Calculated properties

When orthorhombic ZnBe₂Te₃ (Imm2) is calculated with a fit to the RPA's screening (on r2SCAN's bands), the inverse range of the screening is 1.21 Å⁻¹.
We ran a fit to the RPA's screening (on r2SCAN's bands) on tetragonal CuAl₃As₂Te₂ (P-4m2) and found that its inverse range of the screening is 1.18 Å⁻¹.
We ran a fit to the RPA's screening (on r2SCAN's bands) on zircon-type bismuth vanadate and found that its inverse range of the screening is 1.31 Å⁻¹.
When Y2HgO4 (P-3m1) is calculated with a fit to the RPA's screening (on r2SCAN's bands), the inverse range of the screening is 1.37 Å⁻¹.